Simulation summary

[HSE06 (relaxed in HSE06) + transition-state theory with r²SCAN prefactors] chlorine interstitial in melt-quenched amorphous InGaZnO4 (3 K/ps), per-site values, averaged (remark: a learned potential made the glass; not checked against measurements; a lower hop is often missed; one hop doesn't show how mobile it is): lg of the lowest-barrier Cl migration-hop rate in s⁻¹, charge -1, at 100 °C = -3.0, lg of the lowest-barrier Cl migration-hop rate in s⁻¹, charge -1, at 250 °C = 1.5, lg of the lowest-barrier Cl migration-hop rate in s⁻¹, charge -1, at 400 °C = 4.0